Calculated properties

Compound  Symmetry  Method  Result
Cs2Mg3AcF12  R-3m  r2SCAN meta-GGA  states at Fermi level with spin-orbit coupling 0.70 per eV per atom
La6PtSb2  P-62m  r2SCAN+rVV10  states at Fermi level with spin-orbit coupling 0.74 per eV per atom
CuSbS  Pmn21  r2SCAN meta-GGA  states at Fermi level with spin-orbit coupling 0.35 per eV per atom
Tl2MgV3F12  C2/m  r2SCAN+U  states at Fermi level with spin-orbit coupling 0.16 per eV per atom
ThCr4Al8  I4/mmm  r2SCAN meta-GGA  states at Fermi level with spin-orbit coupling 0.35 per eV per atom
CaInSb  I4/mmm  r2SCAN+rVV10  states at Fermi level with spin-orbit coupling 0.65 per eV per atom
Ta2Nb2In  C2/m  r2SCAN meta-GGA  states at Fermi level with spin-orbit coupling 0.91 per eV per atom
Y2NiIr  P21/m  r2SCAN meta-GGA  states at Fermi level with spin-orbit coupling 0.53 per eV per atom; cohesive energy with spin-orbit coupling 5.43 eV/atom
Ba2CeMg2Bi4  C2/m  r2SCAN+rVV10  states at Fermi level with spin-orbit coupling 0.19 per eV per atom
InRh2Te3  P-3m1  r2SCAN meta-GGA  states at Fermi level with spin-orbit coupling 0.62 per eV per atom
ScTa2C2  C2/c  r2SCAN meta-GGA  states at Fermi level with spin-orbit coupling 0.34 per eV per atom; cohesive energy with spin-orbit coupling 7.53 eV/atom
Sr2AuZn4Sn3  P-4m2  r2SCAN meta-GGA  states at Fermi level with spin-orbit coupling 0.27 per eV per atom
Sc3NiAl3Sn2  P-62m  r2SCAN meta-GGA  states at Fermi level with spin-orbit coupling 0.59 per eV per atom
YPtZn2  Cmcm  r2SCAN meta-GGA  states at Fermi level with spin-orbit coupling 0.53 per eV per atom; cohesive energy with spin-orbit coupling 3.82 eV/atom
Sr2WN3  C2/c  r2SCAN meta-GGA  states at Fermi level with spin-orbit coupling 0.27 per eV per atom
Sc2Co5SnSi2  P4/mbm  r2SCAN meta-GGA  states at Fermi level with spin-orbit coupling 0.33 per eV per atom
LaIr2Al3  P6/mmm  r2SCAN meta-GGA  states at Fermi level with spin-orbit coupling 0.42 per eV per atom; cohesive energy with spin-orbit coupling 5.39 eV/atom
HgInBr  P4/nmm  r2SCAN+rVV10  states at Fermi level with spin-orbit coupling 0.12 per eV per atom
LaCu6Au6  Immm  r2SCAN meta-GGA  states at Fermi level with spin-orbit coupling 0.32 per eV per atom
LaPt4Al3  R-3m  r2SCAN meta-GGA  states at Fermi level with spin-orbit coupling 0.26 per eV per atom; cohesive energy with spin-orbit coupling 5.54 eV/atom
La2RhAu3Ge4  P-4m2  r2SCAN meta-GGA  states at Fermi level with spin-orbit coupling 0.53 per eV per atom
Ce2Pt8P  Amm2  r2SCAN meta-GGA  states at Fermi level with spin-orbit coupling 0.61 per eV per atom
Y3ZrPt12  P4/mmm  r2SCAN meta-GGA  states at Fermi level with spin-orbit coupling 0.63 per eV per atom; cohesive energy with spin-orbit coupling 6.01 eV/atom
TaFe2  P63/mmc  r2SCAN meta-GGA  states at Fermi level with spin-orbit coupling 0.86 per eV per atom; cohesive energy with spin-orbit coupling 5.66 eV/atom
BaIn3Bi  I4mm  r2SCAN+rVV10  states at Fermi level with spin-orbit coupling 0.41 per eV per atom
TlMnHfS3  Cmcm  r2SCAN meta-GGA  states at Fermi level with spin-orbit coupling 0.26 per eV per atom
Sc3Sb2  Pnma  r2SCAN meta-GGA  states at Fermi level with spin-orbit coupling 0.68 per eV per atom
SrRhPtGe2  P4/nmm  r2SCAN meta-GGA  states at Fermi level with spin-orbit coupling 0.40 per eV per atom
Au2InAl  R-3m  r2SCAN meta-GGA  states at Fermi level with spin-orbit coupling 0.35 per eV per atom
La2Cu3AgSn4  P-4m2  r2SCAN meta-GGA  states at Fermi level with spin-orbit coupling 0.35 per eV per atom
Fr2Rb3F6  C2/m  r2SCAN meta-GGA  states at Fermi level with spin-orbit coupling 0.73 per eV per atom
Ca3Pd2Pt  Cmmm  r2SCAN meta-GGA  states at Fermi level with spin-orbit coupling 0.32 per eV per atom